DFT results

Co3Mn [Fm-3m, #225] (temperature: 300) was studied in self-consistent phonons (a learned potential corrected by PBEsol, on DFT's structure as the potential relaxed it when warm), where its SCPH static-limit frequency of the lowest superlattice phonon at room temperature with a potential corrected to the PBEsol level equals 67 cm⁻¹, its lowest static phonon frequency among modes that double the unit cell at room temperature from SCPH using a potential corrected to PBEsol equals 123 cm⁻¹, its lowest optical phonon frequency at Γ in the static limit at room temperature from SCPH with a PBEsol-corrected interatomic potential equals 210 cm⁻¹, its anharmonicity measure σ at room temperature including zero-point motion (SCPH, PBEsol-corrected potential) equals 0.17, its V_atom (300 K, SCPH, PBEsol-corrected machine-learned force field) equals 11.11 Å³ per atom and its F_vib(300 K) from SCPH with a PBEsol-corrected MLIP equals -1.9 meV per atom.